Calculated properties

C₂LiN₃ [Cmcm] was studied in PET-MAD-S 1.6+D3(BJ) (machine-learned potential), where its enthalpy of formation equals -0.19 eV/atom. Within r²SCAN, Li₂Nb₂SSe₃ [P3m1] (remark: without LO-TO splitting) is found to have a highest-frequency Γ mode without LO–TO splitting of 422 1/cm. Ti2RuNiSb2 [I-42d] was studied in GGA-PBEsol, where its V/N equals 17.8 Å³ per atom. RuY [Pm3̄m] was studied in WC, where its D(E) averaged from about 0.2 eV below to about 0.2 eV above EF equals 0.889 states/eV per atom and its average Fermi velocity equals 5.456 10⁵ m/s. Within GGA-PBEsol, Cu₄Ga₂NbSc [P4/mmm] is found to have a R at 589 nm of 59.34 %, a real refractive index (589 nm) of 2.998, an optical constant k at λ = 589 nm of 3.676, a real refractive index (193 nm) of 1.226 and an optical constant k at λ = 193 nm of 2.541. Zr2Sn [P4/nmm] was studied in TM, where its V/N equals 22.6 Å³ per atom. Ga₄Ni₃Sr₂Zn [P4̄m2] was studied in GGA-PBEsol, where its elastic stiffness constant C33 equals 101.1 GPa, its elastic stiffness constant C44 equals 33.51 GPa, its Poisson's ratio (Voigt–Reuss–Hill average) equals 0.363, its longitudinal wave speed cL in a polycrystal equals 4.213 km/s, its transverse elastic wave velocity in the polycrystal equals 1.951 km/s and its Debye temperature (elastic) equals 250.7 K. Within GGA-PBEsol, KO₆Ru₂Sc [P4/mmm] is found to have a D_calc of 5.600 g/cm^3, an average nearest-neighbor distance ⟨dNN⟩ of 2.059 angstrom, a unit-cell parameter a of 3.908 angstrom, a unit-cell parameter c of 7.421 angstrom and an average Sc-site bond length (12 nearest neighbors) of 2.560 angstrom. SnTe₂ [P6₃mc] was studied in r²SCAN+rVV10, where its V/N equals 31.9 Å³ per atom. Within r²SCAN, Ag₅O₄SbSe [P4/nmm] is found to have a D_calc of 7.011 g/cm^3, an average nearest-neighbor distance ⟨dNN⟩ of 2.170 angstrom, a unit-cell parameter a of 7.240 angstrom, a unit-cell parameter c of 7.265 angstrom and an average Sb-site bond length (4 nearest neighbors) of 1.894 angstrom. Within r²SCAN, C₂SiTa₆ [P6̄] is found to have a D(E) averaged from about 0.2 eV below to about 0.2 eV above EF of 0.628 states/eV per atom. HfTiCo2Ge4 [P4mm] was studied in r²SCAN, where its D_calc equals 8.801 g/cm^3, its average nearest-neighbor distance ⟨dNN⟩ equals 2.517 angstrom, its unit-cell parameter a equals 3.741 angstrom, its unit-cell parameter c equals 8.558 angstrom and its average Co-site bond length (12 nearest neighbors) equals 2.612 angstrom.